Relaxed structures from a DFT study of interstitial Ag in HfZrO4 (P-1)

They can include metastable forms and reference structures, such as a clean host or a free molecule. Learned potentials proposed many of the starting structures, and made any amorphous part.

A periodic cell (AgHf24O96Zr24, atomic moments summing to 0.8 μB), relaxed in r2SCAN with forces of up to 0.10 eV/Å left:
145
Lattice="4.2063 -10.4216 -5.2528 -4.2767 -10.3946 5.2606 -6.9153 -0.0147 -10.4522" pbc="T T T"
Zr -3.597 -10.671 -14.158
O -2.525 -9.066 -12.976
O -4.306 -6.1 -12.253
O -4.315 -11.317 -12.244
Zr -0.941 -10.238 -11.994
Hf -3.132 -7.61 -11.554
Hf -3.146 -12.839 -11.537
O -4.848 -8.691 -11.257
O -4.854 -13.92 -11.242
O -6.817 -16.915 -10.586
O -6.702 -11.711 -10.552
O -1.576 -11.706 -10.583
O -6.679 -6.501 -10.563
O -6.657 -1.297 -10.54
O -2.035 -9.156 -10.361
O -4.177 -17.084 -9.885
O -3.894 -12.165 -9.646
O -3.876 -6.97 -9.646
Hf -5.816 -18.405 -9.469
Hf -5.6 -8.038 -9.358
Hf -0.47 -8.041 -9.382
Hf -5.609 -13.25 -9.342
Hf -5.591 -2.855 -9.35
Zr -7.882 -15.837 -8.916
Zr -2.693 -15.834 -8.88
Zr -7.818 -10.649 -8.91
Zr -2.708 -10.645 -8.936
Zr -2.685 -5.453 -8.936
Zr -7.817 -5.438 -8.948
O 0.7 -9.55 -8.672
O -4.429 -4.374 -8.652
O -4.43 -14.71 -8.59
O -4.437 -9.546 -8.645
O -6.289 -16.976 -7.96
O -1.119 -11.768 -7.969
O -1.101 -6.579 -7.963
O -6.241 -11.78 -7.936
O -6.237 -6.572 -7.941
O -6.228 -1.404 -7.921
O -6.772 -14.27 -7.708
O -1.601 -14.244 -7.724
O -6.743 -9.058 -7.704
O -1.613 -9.061 -7.737
O -6.73 -3.882 -7.707
O -8.58 -6.125 -7.111
O -8.539 -11.296 -6.973
O -3.418 -11.281 -7.008
O 1.713 -11.288 -7.032
O -3.408 -6.098 -7.01
O -3.366 -16.388 -6.886
Zr -0.037 -10.205 -6.759
Zr -5.16 -15.391 -6.716
Zr -5.153 -10.19 -6.721
Zr -5.135 -5.003 -6.72
Hf -7.385 -12.835 -6.301
Hf -2.258 -12.802 -6.306
Hf -7.396 -7.562 -6.328
Hf -2.243 -7.608 -6.303
Hf -2.164 -17.985 -6.176
O 1.137 -8.673 -6.056
O -3.963 -19.106 -6.011
O -9.117 -13.886 -6.004
O -3.984 -13.849 -6.009
O -9.122 -8.659 -6.018
O -3.971 -8.671 -6.006
O -3.936 -3.471 -6.033
O -5.829 -16.914 -5.324
O -0.639 -16.865 -5.268
O -5.817 -11.715 -5.32
O -0.68 -11.695 -5.343
O -5.836 -6.514 -5.31
O -0.674 -6.49 -5.343
O -6.289 -14.359 -5.089
O -1.164 -14.329 -5.102
O -6.301 -9.167 -5.082
O -1.158 -9.143 -5.116
O -6.243 -3.935 -5.1
O -1.132 -3.927 -5.115
O -2.998 -17.37 -4.353
O -8.106 -12.248 -4.374
O -2.999 -12.157 -4.399
O 2.135 -12.159 -4.425
O 2.128 -6.972 -4.425
O -2.989 -6.943 -4.405
O -2.975 -1.734 -4.422
Hf -4.712 -13.242 -4.117
Hf 0.412 -13.226 -4.142
Hf -4.702 -8.014 -4.088
Hf 0.412 -8.036 -4.139
Hf -4.686 -2.82 -4.125
Zr -1.812 -15.817 -3.674
Zr -6.944 -10.739 -3.711
Zr -1.802 -10.64 -3.702
Zr -1.792 -5.429 -3.698
O -8.868 -9.751 -3.547
O -3.558 -14.745 -3.408
O 1.572 -14.739 -3.44
O 1.587 -9.553 -3.439
O -3.505 -9.538 -3.415
O -3.502 -4.31 -3.414
Ag -7.63 -8.045 -3.116
O -0.251 -16.98 -2.707
O -5.356 -11.793 -2.703
O -0.209 -11.779 -2.721
O -0.201 -6.569 -2.732
O -5.184 -6.522 -2.626
O -0.742 -19.47 -2.485
O -5.874 -14.267 -2.467
O -0.721 -14.269 -2.477
O -0.706 -9.061 -2.489
O -0.692 -3.84 -2.498
O -5.718 -9.097 -2.411
O -2.563 -16.468 -1.769
O -7.665 -11.269 -1.776
O -2.503 -11.3 -1.778
O -2.471 -6.051 -1.762
Zr -4.295 -15.383 -1.486
Zr 0.867 -15.403 -1.517
Zr -4.211 -10.198 -1.472
Zr 0.872 -10.198 -1.511
Zr -4.226 -4.966 -1.488
Zr 0.878 -4.987 -1.522
Hf -1.439 -18.008 -1.109
Hf -1.351 -12.809 -1.063
Hf -1.338 -7.593 -1.082
Hf -1.32 -2.381 -1.075
Hf -6.496 -12.793 -1.049
O -3.083 -13.868 -0.781
O -3.05 -8.664 -0.771
O -3.033 -3.437 -0.785
O -4.924 -11.68 -0.077
O -0.368 -19.553 0.096
O -0.264 -14.342 0.133
O -0.248 -9.137 0.128
O -0.237 -3.919 0.115
O -5.349 -9.114 0.191
O -2.108 -12.149 0.838
O -2.075 -6.953 0.815
Hf -3.839 -13.212 1.114
Hf -3.78 -8.014 1.15
Zr -6.053 -10.621 1.565
O -2.679 -14.731 1.819
O -2.634 -9.544 1.831
O -4.46 -11.751 2.538
Zr -3.365 -10.196 3.744

A periodic cell (AgHf24O96Zr24, charge +2, atomic moments summing to 0.9 μB), relaxed in r2SCAN:
145
Lattice="4.2063 -10.4216 -5.2528 -4.2767 -10.3946 5.2606 -6.9153 -0.0147 -10.4522" pbc="T T T"
Zr -3.644 -10.684 -14.174
O -2.529 -9.085 -13.015
O -4.332 -11.314 -12.257
O -4.31 -6.092 -12.263
Zr -0.983 -10.305 -11.994
Hf -3.155 -7.616 -11.575
Hf -3.179 -12.834 -11.55
O -4.875 -13.905 -11.253
O -4.855 -8.694 -11.272
O -6.805 -16.92 -10.609
O -6.71 -11.715 -10.559
O -1.598 -11.719 -10.584
O -6.684 -6.496 -10.562
O -6.678 -1.305 -10.554
O -2.009 -9.157 -10.388
O -4.037 -17.295 -9.699
O -3.871 -6.973 -9.666
O -3.906 -12.172 -9.648
Hf -5.905 -18.441 -9.546
Hf -5.628 -13.242 -9.36
Hf -5.607 -8.032 -9.37
Hf -0.479 -8.026 -9.368
Hf -5.591 -2.839 -9.37
Zr -2.7 -5.447 -8.951
Zr -7.907 -15.833 -8.931
Zr -2.671 -15.753 -8.942
Zr -7.822 -10.658 -8.925
Zr -2.724 -10.641 -8.941
Zr -7.81 -5.43 -8.919
O -4.444 -9.544 -8.656
O 0.691 -9.544 -8.687
O -4.429 -4.357 -8.663
O -4.441 -14.755 -8.636
O -6.309 -16.987 -7.991
O -1.132 -11.773 -7.972
O -1.109 -6.571 -7.98
O -6.251 -11.781 -7.94
O -6.237 -6.581 -7.934
O -6.23 -1.377 -7.937
Ag -3.963 -18.228 -7.841
O -6.768 -14.265 -7.715
O -1.63 -14.259 -7.746
O -6.75 -9.065 -7.704
O -1.622 -9.056 -7.749
O -6.727 -3.864 -7.711
O -8.561 -11.295 -6.998
O -3.43 -11.28 -7.02
O 1.701 -11.29 -7.04
O -8.552 -6.093 -6.998
O -3.415 -6.093 -7.027
O -3.374 -16.44 -6.925
Zr -0.049 -10.207 -6.764
Zr -5.213 -15.357 -6.721
Zr -5.159 -10.19 -6.733
Zr -5.135 -4.995 -6.742
Hf -7.406 -12.804 -6.298
Hf -2.269 -12.798 -6.313
Hf -7.381 -7.61 -6.316
Hf -2.252 -7.605 -6.313
O 1.11 -8.661 -6.078
O -3.895 -19.157 -5.978
O -9.119 -13.878 -6.005
O -3.993 -13.874 -6.031
O -9.161 -8.657 -6.043
O -3.988 -8.664 -6.017
O -3.953 -3.465 -6.035
O -5.817 -16.913 -5.359
O -0.688 -6.485 -5.35
O -5.827 -11.689 -5.321
O -0.696 -11.697 -5.348
O -5.851 -6.48 -5.295
O -6.31 -14.342 -5.102
O -1.182 -14.332 -5.13
O -6.319 -9.119 -5.064
O -1.176 -9.141 -5.121
O -6.262 -3.917 -5.1
O -1.149 -3.921 -5.124
O -2.977 -17.374 -4.38
O -8.143 -12.158 -4.391
O -3.018 -12.153 -4.417
O 2.114 -12.178 -4.433
O 2.131 -6.98 -4.445
O -3.004 -6.942 -4.411
O -2.985 -1.731 -4.43
Hf -4.731 -13.228 -4.125
Hf 0.39 -13.229 -4.148
Hf -4.705 -8.02 -4.109
Hf 0.399 -8.03 -4.149
Hf -4.681 -2.802 -4.133
Zr -1.829 -15.796 -3.68
Zr -6.923 -10.675 -3.703
Zr -1.813 -10.637 -3.712
Zr -1.793 -5.428 -3.711
O -8.764 -9.594 -3.5
O 1.56 -9.556 -3.454
O 1.561 -14.753 -3.444
O -3.576 -14.737 -3.425
O -3.551 -9.545 -3.421
O -3.528 -4.323 -3.427
O -0.264 -16.972 -2.719
O -5.368 -11.767 -2.707
O -0.234 -11.774 -2.729
O -5.332 -6.551 -2.669
O -0.214 -6.566 -2.735
O -0.751 -19.466 -2.506
O -0.743 -14.259 -2.499
O -5.885 -14.249 -2.483
O -0.73 -9.056 -2.497
O -0.71 -3.848 -2.502
O -5.828 -9.044 -2.432
O -2.58 -16.456 -1.784
O -7.695 -11.276 -1.787
O -2.525 -11.284 -1.783
O -2.504 -6.065 -1.777
Zr -4.314 -15.373 -1.497
Zr 0.845 -15.394 -1.535
Zr -4.229 -10.198 -1.492
Zr 0.848 -10.193 -1.521
Zr -4.216 -4.953 -1.509
Zr 0.869 -4.984 -1.519
Hf -1.472 -18.002 -1.141
Hf -6.509 -12.789 -1.062
Hf -1.371 -12.805 -1.072
Hf -1.343 -7.592 -1.082
Hf -1.333 -2.393 -1.083
Hf -6.232 -7.59 -0.877
O -3.102 -13.864 -0.795
O -3.076 -8.642 -0.787
O -3.058 -3.444 -0.799
O -4.943 -11.67 -0.088
O -4.807 -6.431 -0.028
O -0.415 -19.586 0.057
O -0.278 -14.346 0.117
O -0.256 -9.136 0.119
O -0.248 -3.925 0.117
O -5.331 -9.111 0.185
O -2.119 -12.152 0.824
O -2.054 -6.961 0.846
Hf -3.85 -13.211 1.101
Hf -3.749 -8.014 1.17
Zr -6.066 -10.623 1.565
O -2.695 -14.731 1.812
O -2.641 -9.56 1.813
O -4.478 -11.758 2.528
Zr -3.393 -10.22 3.709

A periodic cell (AgHf24O96Zr24, charge +3), relaxed in r2SCAN:
145
Lattice="4.2063 -10.4216 -5.2528 -4.2767 -10.3946 5.2606 -6.9153 -0.0147 -10.4522" pbc="T T T"
Zr -3.618 -10.667 -14.179
O -2.517 -9.073 -12.981
O -4.337 -11.343 -12.256
O -4.287 -6.086 -12.273
Zr -0.909 -10.197 -11.995
Hf -3.089 -12.77 -11.563
Hf -3.153 -7.615 -11.555
O -4.901 -13.92 -11.308
O -4.864 -8.681 -11.265
O -6.77 -16.899 -10.603
O -1.577 -11.703 -10.579
O -6.674 -1.288 -10.557
Ag -4.402 -15.63 -10.456
O -6.722 -11.702 -10.549
O -6.696 -6.485 -10.544
O -2.06 -9.155 -10.364
O -3.931 -12.177 -9.675
O -3.893 -6.958 -9.656
O -3.903 -17.34 -9.605
Hf -5.703 -13.122 -9.353
Hf -0.506 -8.061 -9.379
Hf -5.602 -8.031 -9.367
Hf -5.58 -2.827 -9.366
Hf -5.715 -18.489 -9.35
Zr -7.891 -15.845 -8.94
Zr -7.876 -10.621 -8.919
Zr -2.714 -10.65 -8.946
Zr -7.818 -5.398 -8.942
Zr -2.698 -5.441 -8.941
Zr -2.396 -15.842 -8.745
O -4.358 -14.723 -8.702
O -4.443 -9.555 -8.663
O 0.682 -9.559 -8.683
O -4.446 -4.357 -8.648
O -6.252 -16.966 -7.981
O -1.135 -11.797 -7.963
O -1.122 -6.585 -7.97
O -6.276 -11.755 -7.942
O -6.307 -6.581 -7.91
O -6.217 -1.369 -7.94
O -6.703 -14.256 -7.751
O -1.567 -14.286 -7.681
O -6.734 -9.082 -7.718
O -1.626 -9.081 -7.74
O -6.757 -3.872 -7.679
O -3.388 -16.495 -7.018
O -8.567 -11.282 -6.997
O -3.434 -11.31 -7.033
O 1.706 -11.289 -7.04
O -8.652 -6.114 -6.958
O -3.421 -6.101 -7.018
Zr -0.037 -10.21 -6.767
Zr -5.192 -15.439 -6.718
Zr -5.134 -10.216 -6.742
Zr -5.118 -4.993 -6.721
Hf -2.271 -18.062 -6.287
Hf -7.408 -12.806 -6.293
Hf -2.268 -12.81 -6.301
Hf -7.307 -7.715 -6.308
Hf -2.231 -7.61 -6.32
O -3.992 -13.898 -6.079
O 1.141 -8.681 -6.052
O -4.009 -19.089 -6.025
O -9.117 -13.88 -6.004
O -9.079 -8.66 -5.985
O -3.96 -8.687 -6.032
O -3.949 -3.459 -6.032
O -0.668 -6.492 -5.351
O -5.846 -16.901 -5.338
O -0.724 -16.902 -5.334
O -5.832 -11.697 -5.332
O -0.697 -11.697 -5.343
O -5.794 -6.502 -5.275
O -6.314 -14.351 -5.116
O -1.164 -14.342 -5.127
O -6.288 -9.135 -5.112
O -1.162 -9.145 -5.119
O -6.24 -3.938 -5.058
O -1.15 -3.936 -5.118
O -3.062 -17.392 -4.419
O -8.146 -12.156 -4.395
O -3.02 -12.172 -4.421
O 2.121 -12.155 -4.437
O -2.972 -6.967 -4.407
O 2.131 -6.968 -4.438
O -2.959 -1.747 -4.417
Hf 0.383 -13.182 -4.175
Hf -4.762 -13.218 -4.142
Hf -4.664 -8.058 -4.139
Hf 0.401 -8.032 -4.141
Hf -4.646 -2.801 -4.123
Zr -1.942 -15.84 -3.785
Zr -6.953 -10.638 -3.682
Zr -1.817 -10.636 -3.708
Zr -1.786 -5.434 -3.709
O -3.636 -14.766 -3.463
O 1.5 -14.749 -3.443
O -3.55 -9.565 -3.427
O -8.674 -9.495 -3.404
O 1.582 -9.544 -3.436
O -3.545 -4.371 -3.417
O -0.321 -16.957 -2.78
O -5.37 -11.766 -2.715
O -0.231 -11.761 -2.716
O -0.2 -6.57 -2.727
O -0.88 -14.2 -2.566
O -5.216 -6.622 -2.642
O -0.754 -19.447 -2.498
O -5.894 -14.252 -2.481
O -5.863 -9.061 -2.493
O -0.725 -9.056 -2.493
O -0.696 -3.842 -2.499
O -2.551 -16.452 -1.792
O -7.676 -11.277 -1.772
O -2.545 -11.257 -1.782
Zr 0.507 -15.401 -1.717
O -2.458 -6.056 -1.745
Zr -4.309 -15.388 -1.5
Zr -4.277 -10.186 -1.5
Zr 0.859 -10.184 -1.526
Zr 0.881 -4.987 -1.528
Zr -4.153 -4.982 -1.423
Hf -1.448 -18.021 -1.086
Hf -6.495 -12.79 -1.068
Hf -1.431 -12.764 -1.07
Hf -1.332 -7.604 -1.067
Hf -1.312 -2.367 -1.091
O -3.123 -13.855 -0.801
O -3.074 -8.649 -0.787
O -3.034 -3.429 -0.79
O -4.932 -11.677 -0.089
O -0.312 -19.541 0.118
O -0.3 -14.32 0.067
O -5.397 -9.125 0.134
O -0.263 -9.126 0.124
O -0.249 -3.921 0.129
O -2.135 -12.135 0.823
O -2.102 -6.924 0.871
Hf -3.864 -13.212 1.112
Hf -3.826 -8.012 1.092
Zr -6.058 -10.612 1.558
O -2.673 -14.721 1.81
O -2.66 -9.512 1.826
O -4.469 -11.741 2.531
Zr -3.38 -10.172 3.737

A periodic cell (AgHf24O96Zr24, charge -1), relaxed in r2SCAN:
145
Lattice="4.2063 -10.4216 -5.2528 -4.2767 -10.3946 5.2606 -6.9153 -0.0147 -10.4522" pbc="T T T"
Zr -3.628 -10.64 -14.188
O -2.543 -9.048 -12.98
O -4.344 -11.288 -12.262
O -4.349 -6.111 -12.284
Zr -0.945 -10.191 -11.999
Hf -3.159 -12.797 -11.561
Hf -3.177 -7.596 -11.574
O -4.852 -13.875 -11.278
O -4.887 -8.693 -11.272
O -4.841 -3.492 -11.182
O -6.778 -16.895 -10.598
O -1.586 -11.692 -10.583
O -6.703 -1.286 -10.574
O -6.687 -11.7 -10.546
O -6.715 -6.501 -10.547
O -2.068 -9.138 -10.355
O -7.064 -14.336 -10.304
O -3.953 -17.354 -9.666
O -3.882 -12.151 -9.652
O -3.926 -6.963 -9.674
Hf -5.692 -18.408 -9.375
Hf -5.625 -8.04 -9.37
Hf -0.493 -8.03 -9.393
Hf -5.578 -13.216 -9.333
Hf -5.608 -2.824 -9.347
Zr -7.969 -15.783 -8.968
Zr -2.735 -15.844 -8.953
Zr -7.869 -10.64 -8.95
Zr -2.704 -10.626 -8.941
Zr -7.826 -5.433 -8.92
Zr -2.705 -5.445 -8.948
O -4.45 -14.745 -8.662
O 0.664 -9.554 -8.688
O -4.455 -9.546 -8.662
O -4.468 -4.358 -8.658
O -6.338 -16.933 -7.993
O -6.278 -11.753 -7.96
O -1.136 -11.776 -7.961
O -1.149 -6.599 -7.978
O -6.253 -1.346 -7.953
O -6.257 -6.581 -7.944
O -1.645 -14.257 -7.734
O -6.768 -14.236 -7.724
O -6.774 -9.07 -7.727
O -1.629 -9.073 -7.726
O -6.744 -3.847 -7.708
O 1.687 -11.295 -7.053
O -3.478 -16.488 -7.039
O -8.606 -11.305 -7.04
O -3.447 -11.286 -7.029
O -8.547 -6.089 -7.01
O -3.456 -6.114 -7.032
Zr -5.223 -15.401 -6.763
Zr -0.044 -10.196 -6.755
Zr -5.176 -10.195 -6.745
Zr -5.15 -4.985 -6.741
Hf -2.318 -17.986 -6.329
Hf -7.429 -12.801 -6.314
Hf -2.282 -12.796 -6.314
Hf -7.392 -7.61 -6.302
Hf -2.251 -7.582 -6.325
O -4.021 -13.858 -6.076
O -4.027 -19.076 -6.046
O -9.122 -8.673 -6.024
O -3.979 -8.677 -6.03
O 1.15 -8.69 -6.044
O -3.955 -3.473 -6.035
O -5.867 -16.904 -5.351
O -0.732 -16.865 -5.359
O -5.872 -11.701 -5.365
O -0.71 -11.685 -5.338
O -5.831 -6.489 -5.333
O -0.708 -6.473 -5.344
O -6.361 -14.359 -5.148
O -1.191 -14.315 -5.118
O -6.308 -9.127 -5.112
O -1.177 -9.13 -5.113
O -6.276 -3.923 -5.102
O -1.126 -3.898 -5.117
O 2.096 -6.928 -4.463
O -3.032 -17.41 -4.45
O -8.19 -12.121 -4.41
O -3.059 -12.123 -4.423
O 2.098 -12.145 -4.446
O -3.022 -6.934 -4.42
O -2.991 -1.744 -4.432
Hf -4.801 -13.276 -4.189
Hf 0.388 -8.001 -4.162
Hf 0.385 -13.232 -4.143
Hf -4.734 -8.006 -4.148
Hf -4.705 -2.806 -4.142
Zr -1.861 -15.863 -3.747
Zr -7.017 -10.61 -3.712
Zr -1.821 -10.607 -3.693
Zr -1.808 -5.417 -3.725
O -3.673 -14.927 -3.618
O 1.558 -9.531 -3.452
O 1.569 -14.738 -3.446
O -8.728 -9.493 -3.404
O -3.575 -9.524 -3.42
O -3.545 -4.321 -3.436
O -5.514 -11.701 -2.779
O -0.236 -16.977 -2.744
O -0.24 -11.796 -2.726
O -5.36 -6.535 -2.725
O -0.216 -6.528 -2.733
O -0.777 -19.466 -2.501
O -6.042 -14.298 -2.545
O -0.734 -14.303 -2.488
O -5.88 -9.005 -2.489
O -0.719 -9.002 -2.523
O -0.726 -3.859 -2.496
O -2.598 -16.59 -1.911
Ag -3.639 -12.694 -1.898
O -7.732 -11.277 -1.772
O -2.522 -6.047 -1.795
O -2.36 -10.991 -1.652
Zr 0.87 -15.404 -1.524
Zr -4.226 -15.328 -1.548
Zr 0.83 -10.186 -1.537
Zr -4.293 -10.035 -1.477
Zr -4.264 -4.96 -1.515
Zr 0.863 -4.96 -1.464
Hf -1.414 -17.993 -1.106
Hf -6.507 -12.796 -1.095
Hf -1.353 -7.557 -1.095
Hf -1.351 -2.378 -1.095
Hf -1.252 -12.916 -0.973
O -3.125 -8.539 -0.815
O -3.073 -3.449 -0.801
O -2.667 -14.506 -0.325
O -4.99 -11.571 -0.086
O -0.322 -19.531 0.114
O -5.412 -9.064 0.137
O -0.296 -9.125 0.1
O -0.271 -3.911 0.13
O -2.15 -12.154 0.774
O -2.108 -6.924 0.821
Hf -3.825 -13.283 1.115
Hf -3.835 -7.979 1.115
Zr -6.079 -10.616 1.537
O -2.686 -9.524 1.782
O -2.608 -14.562 2.078
O -4.487 -11.768 2.517
Zr -3.407 -10.178 3.721

A periodic cell (AgHf24O96Zr24, charge +2, atomic moments summing to 0.9 μB), relaxed in r2SCAN:
145
Lattice="4.2063 -10.4216 -5.2528 -4.2767 -10.3946 5.2606 -6.9153 -0.0147 -10.4522" pbc="T T T"
Zr -3.579 -10.674 -14.179
O -2.507 -9.082 -12.959
O -4.308 -6.106 -12.254
O -4.315 -11.309 -12.248
Zr -0.916 -10.206 -11.987
Hf -3.163 -12.825 -11.555
Hf -3.141 -7.625 -11.574
O -4.878 -13.894 -11.262
O -4.921 -8.666 -11.298
O -6.719 -16.906 -10.556
O -1.582 -11.709 -10.578
O -6.769 -6.511 -10.605
O -6.674 -1.308 -10.561
O -6.71 -11.713 -10.546
O -2.079 -9.136 -10.316
O -3.906 -17.384 -9.658
O -4.004 -6.886 -9.71
O -3.895 -12.187 -9.645
Hf -5.869 -8.028 -9.535
Hf -5.641 -18.443 -9.364
Hf -5.626 -13.251 -9.364
Hf -0.461 -8.034 -9.363
Hf -5.591 -2.836 -9.362
Zr -2.68 -10.702 -8.963
Zr -2.734 -15.857 -8.944
Zr -7.845 -15.839 -8.914
Zr -7.882 -10.671 -8.915
Zr -7.872 -5.426 -8.932
Zr -2.633 -5.346 -8.943
O -4.534 -9.635 -8.773
O -4.465 -14.77 -8.658
O 0.69 -9.56 -8.675
O -4.402 -4.348 -8.639
O -1.124 -11.785 -7.963
O -6.275 -6.578 -7.99
O -6.272 -16.992 -7.928
O -6.264 -11.789 -7.931
Ag -3.858 -7.871 -7.891
O -1.086 -6.564 -7.921
O -6.215 -1.377 -7.942
O -6.765 -9.072 -7.752
O -6.762 -14.275 -7.705
O -1.642 -14.267 -7.738
O -1.588 -9.056 -7.685
O -6.731 -3.862 -7.718
O -3.449 -16.504 -7.02
O -8.572 -11.302 -6.998
O -3.45 -11.291 -7.044
O 1.716 -11.299 -7.036
O -8.552 -6.081 -7.003
O -3.35 -6.06 -6.946
Zr -5.169 -15.406 -6.736
Zr -5.221 -10.291 -6.735
Zr 0.011 -10.211 -6.746
Zr -5.176 -4.961 -6.728
Hf -2.286 -18.015 -6.307
Hf -7.418 -12.822 -6.292
Hf -2.265 -12.805 -6.317
Hf -7.395 -7.604 -6.315
Hf -1.993 -7.598 -6.118
O -4.023 -19.074 -6.01
O -9.115 -13.893 -5.995
O -3.986 -13.875 -6.03
O -9.096 -8.683 -6.012
O -3.862 -8.748 -5.99
O 1.166 -8.657 -6.039
O -3.95 -3.482 -6.032
O -5.784 -6.508 -5.358
O -5.886 -16.891 -5.287
O -0.722 -16.896 -5.344
O -5.837 -11.707 -5.326
O -0.7 -11.684 -5.342
O -0.565 -6.442 -5.276
O -6.295 -14.326 -5.095
O -1.183 -14.331 -5.118
O -6.251 -9.146 -5.127
O -1.089 -9.124 -5.065
O -6.272 -3.94 -5.106
O -1.144 -3.924 -5.13
O -3.038 -17.352 -4.404
O -8.146 -12.16 -4.39
O 2.124 -12.168 -4.429
O -3.018 -12.14 -4.425
O -2.945 -6.962 -4.382
O 2.189 -6.977 -4.407
O -2.983 -1.748 -4.421
Hf 0.392 -13.225 -4.152
Hf -4.713 -13.212 -4.128
Hf -4.723 -8.014 -4.112
Hf 0.495 -8.031 -4.081
Hf -4.693 -2.827 -4.128
Zr -1.827 -15.838 -3.704
Zr -6.964 -10.631 -3.682
Zr -1.823 -10.637 -3.688
Zr -1.788 -5.386 -3.675
O -3.562 -14.732 -3.42
O 1.546 -14.746 -3.442
O 1.603 -9.576 -3.44
O -8.684 -9.533 -3.396
O -3.549 -9.53 -3.429
O -3.537 -4.331 -3.423
O -0.249 -16.977 -2.729
O -5.372 -11.762 -2.714
O -0.235 -11.773 -2.725
O -5.349 -6.561 -2.72
O -0.226 -6.568 -2.715
O -0.765 -19.466 -2.49
O -0.745 -14.258 -2.496
O -5.871 -14.25 -2.486
O -0.714 -9.061 -2.503
O -5.863 -9.045 -2.49
O -0.706 -3.852 -2.499
O -2.537 -16.475 -1.769
O -7.672 -11.271 -1.761
O -2.54 -11.277 -1.781
O -2.541 -6.05 -1.782
Zr -4.248 -15.362 -1.502
Zr 0.833 -15.395 -1.513
Zr -4.29 -10.194 -1.506
Zr 0.854 -10.232 -1.54
Zr -4.277 -4.967 -1.497
Zr 0.882 -4.987 -1.535
Hf -1.377 -18.003 -1.075
Hf -6.509 -12.788 -1.053
Hf -1.366 -12.801 -1.078
Hf -1.433 -7.597 -1.139
Hf -1.335 -2.398 -1.073
O -3.09 -13.851 -0.793
O -3.129 -8.65 -0.818
O -3.066 -3.457 -0.795
O -4.937 -11.684 -0.089
O -0.29 -19.547 0.125
O -0.282 -14.335 0.123
O -0.377 -9.175 0.062
O -5.417 -9.129 0.138
O -0.242 -3.939 0.116
O -2.126 -12.164 0.826
O -2.11 -6.969 0.816
Hf -3.849 -13.215 1.11
Hf -3.842 -8.019 1.11
Zr -6.055 -10.626 1.547
O -2.68 -14.741 1.814
O -2.68 -9.544 1.805
O -4.476 -11.762 2.53
Zr -3.392 -10.182 3.738

A periodic cell (AgHf12O48Zr12, charge +3), relaxed in HSE06 with forces of up to 0.12 eV/Å left:
73
Lattice="-6.0065 5.1987 -5.2178 -6.0416 -5.2094 -5.2139 -3.3502 0.0228 10.493" pbc="T T T"
O -8.585 -0.859 -7.056
Zr -10.348 0.096 -6.708
Hf -7.456 -2.388 -6.367
O -8.963 1.711 -6.081
O -10.937 -1.3 -5.294
O -6.394 -3.986 -5.184
O -11.319 1.257 -5.117
O -6.165 1.264 -5.039
O -8.104 -1.763 -4.419
O -8.029 3.432 -4.399
Hf -5.007 -2.81 -4.315
Hf -9.835 -2.83 -4.087
Hf -9.823 2.423 -4.1
Zr -12.039 -0.22 -3.668
Zr -6.968 -0.216 -3.679
O -8.656 0.881 -3.438
O -5.376 -1.363 -2.755
O -10.466 -1.342 -2.697
O -5.31 3.849 -2.667
O -5.845 -3.875 -2.53
O -5.798 1.34 -2.458
O -10.946 1.362 -2.464
O -7.651 -0.856 -1.787
O -2.478 -0.936 -1.756
O -12.753 -0.842 -1.757
O -7.636 4.324 -1.765
Zr -14.458 0.234 -1.512
Zr -9.37 0.22 -1.494
Zr -4.304 0.244 -1.48
Hf -6.479 -2.388 -1.082
Hf -6.49 2.791 -1.039
O -8.183 -3.466 -0.784
O -8.213 1.74 -0.76
O -3.091 1.715 -0.813
O -4.861 -1.285 -0.12
O -10.003 -1.247 -0.083
O -5.378 1.256 0.149
O -10.521 1.294 0.185
O -7.168 -1.731 0.828
O -12.289 -1.708 0.879
O -7.198 3.474 0.852
Hf -8.892 -2.782 1.106
Hf -8.902 2.398 1.148
Zr -11.078 -0.236 1.546
Zr -6.013 -0.21 1.561
Zr -0.923 -0.224 1.579
O -7.747 -4.316 1.83
O -12.904 0.941 1.819
O -2.626 0.855 1.826
O -7.732 0.864 1.852
O -4.436 -1.354 2.53
O -9.583 -1.331 2.525
O -9.534 3.885 2.598
O -10.073 -3.839 2.733
Ag -12.368 2.613 2.669
O -10.006 1.374 2.819
O -4.916 1.351 2.762
O -6.724 -0.868 3.506
Zr -8.414 0.226 3.745
Zr -3.342 0.229 3.735
Hf -5.559 -2.413 4.165
Hf -5.547 2.839 4.153
Hf -10.375 2.821 4.381
O -7.355 -3.418 4.462
O -7.28 1.775 4.483
O -9.217 -1.254 5.105
O -4.062 -1.248 5.185
O -8.987 3.995 5.252
O -4.445 1.309 5.359
O -6.419 -1.705 6.146
Hf -7.925 2.397 6.433
Zr -5.033 -0.087 6.775
O -6.797 0.866 7.12
